DD-PBE0 on HSE06 geometries predicts that Co on C's site in C (Fd-3m) (charge 0, spin 1/2, about C2v symmetry, nucleus: C with 4 C at 1.52 to 1.55 Å, 3.91 Å from the atom with the most spin, mean of 2 alike) has an isotropic HFCC for ¹³C of 23.9 MHz, a dipolar ¹³C hyperfine coupling constant T (A∥ = a_iso + 2T) of 2.89 MHz and a Voronoi spin population of the atom of 0.022 electrons.